DFT results

ZrSi2 [Cmcm, #63], Cl_i diffusion, stable configuration: substitutional Cl on the Si sublattice plus the ejected Si atom by r2SCAN (remark: not checked against measurements; reaching this path from the most stable site may cost more) => migration barrier for diffusion within the (010) plane (without zero-point energy) 1.23 eV, migration barrier for diffusion within the (010) plane (with zero-point energy) 1.22 eV